neutral F atom interacting with a neutral Ge atom in vacuum, ΔE = E_pair − ΣE_atom, lowest electronic state identified / scalar-relativistic LDA (remark: not checked against measurements) / V(r = 1 Å): 34.23 eV / V(r = 1.1 Å): 16.26 eV / V(r = 1.2 Å): 5.809 eV / V(r = 1.3 Å): -0.171 eV / V(r = 1.4 Å): -3.509 eV / V(r = 1.5 Å): -5.287 eV
neutral Li atom interacting with a neutral Br atom in vacuum, ΔE = E_pair − ΣE_atom, lowest electronic state identified / scalar-relativistic r2SCAN (remark: not checked against measurements) / V(r = 0.1 Å): 7370.2 eV / V(r = 0.125 Å): 5120.1 eV / V(r = 0.15 Å): 3709.6 eV / V(r = 0.2 Å): 2118.3 eV / V(r = 0.25 Å): 1324.8 eV / V(r = 0.3 Å): 893.6 eV